DFT results

orthorhombic CoTe2 (space group Pnnm), (120) surface by RPBE → adsorption energy of CH3 by RPBE 1.13 eV
(11-24) hexagonal LaSeF surface (space group P6_3/mmc) by r²SCAN → surface energy 0.74 J/m2
tetragonal Ba2La3ZnS4 (space group I4/mmm) by r²SCAN → density 5.01 g/cm³, energy above competing phases 103 meV/atom, cohesive energy 4.82 eV/atom, states at Fermi level 0.50 per eV per atom
wurtzite InSb (space group P63mc) by r2SCAN+rVV10 → mean surface energy of the equilibrium shape 0.53 J/m², flatness of the equilibrium shape 1